Formula	Functional	Remark	Result
non-crystalline 51.5SnO$_{2}$-17In$_{2}$O$_{3}$-19.9ZnO-11.7WO$_{3}$ (mol%)	r2SCAN+rVV10	a learned potential made the glass	density 6.63 g/cm³
non-crystalline 62.7Bi$_{2}$O$_{3}$-19.1Al$_{2}$O$_{3}$-18.2SiO$_{2}$ (mol%)	r2SCAN+rVV10	a learned potential made the glass	density 7.31 g/cm³
non-crystalline 61.1SiO$_{2}$-27.8Al$_{2}$O$_{3}$-11.1Ta$_{2}$O$_{5}$ (mol%)	a learned potential	-	density 3.312 g/cm³; number density 69.915 atoms/nm³; mean coordination of the cations 4.281
non-crystalline Si$_{0.95}$Mg$_{0.05}$O$_{0.066}$N$_{1.256}$	r2SCAN+rVV10	a learned potential made the glass	density 2.976 g/cm³; Young's modulus 242.807 GPa; mean coordination of the cations 4.043; mean bond length 1.758 Å; formation energy -1.161 eV/atom
non-crystalline La$_{0.54}$Y$_{0.24}$Al$_{0.22}$O$_{0.766}$N$_{0.49}$	r2SCAN+rVV10	a learned potential made the glass	density 5.48 g/cm³
amorphous Ta58Ga42 oxide	r2SCAN+rVV10	a learned potential made the glass	density 6.71 g/cm³
a-Fe$_{69}$Hf$_{16}$Co$_{15}$	r2SCAN	a learned potential made the glass	density 9.497 g/cm³; mean coordination 12.59; mean bond length 2.666 Å; formation energy 0.017 eV/atom
non-crystalline Si$_{0.69}$Al$_{0.25}$La$_{0.06}$O$_{0.651}$N$_{0.796}$	r2SCAN+rVV10	a learned potential made the glass	density 3.174 g/cm³; Young's modulus 163.402 GPa; mean coordination of the cations 4.248; mean bond length 1.833 Å; formation energy -1.957 eV/atom
non-crystalline 35.1Ta$_{2}$O$_{5}$-37.3SiO$_{2}$-14.2La$_{2}$O$_{3}$-13.4HfO$_{2}$ (mol%)	r2SCAN+rVV10	a learned potential made the glass	density 6.215 g/cm³; Young's modulus 74.640 GPa; mean coordination of the cations 5.481; mean bond length 2.042 Å; formation energy -3.206 eV/atom
a-Zr$_{69}$W$_{19}$B$_{7}$P$_{5}$	r2SCAN	a learned potential made the glass	density 8.22 g/cm³
non-crystalline Hf$_{0.68}$Zr$_{0.17}$Al$_{0.1}$Si$_{0.05}$O$_{0.78}$N$_{0.78}$	r2SCAN+rVV10	a learned potential made the glass	density 8.45 g/cm³
non-crystalline 73ZnO-27SiO$_{2}$ (mol%)	r2SCAN+rVV10	a learned potential made the glass	density 4.43 g/cm³
non-crystalline 72.3ZnO-21.3WO$_{3}$-6.4In$_{2}$O$_{3}$ (mol%)	r2SCAN+rVV10	a learned potential made the glass	density 6.13 g/cm³
amorphous As35Sb14Se51	a learned potential	-	density 4.578 g/cm³; number density 32.997 atoms/nm³; mean coordination 2.542
non-crystalline Sb$_{31}$Se$_{69}$	r2SCAN+rVV10	a learned potential made the glass	density 5.07 g/cm³
amorphous Sn54Zn23Zr14W9 oxide	r2SCAN+rVV10	a learned potential made the glass	density 6.258 g/cm³; Young's modulus 115.871 GPa; mean coordination of the cations 5.560; mean bond length 2.048 Å; formation energy -2.050 eV/atom